Simulation summary

| formula | space group | system | theory | result |
|---|---|---|---|---|
| SrCa₈Sb₆ | R3̄, No. 148 | - | r²SCAN+D4 | theoretical widest band gap in the vicinity of the Fermi level 1.375 eV; theoretical highest occupied to lowest unoccupied eigenvalue gap 1.375 eV |
| BaMoO4 | C2/c | Si substituting for Mo, 1 in 4 | rMS-RPBEl | net spin magnetic moment per cell 2 μ_B; largest on-site spin moment 0.455 μ_B |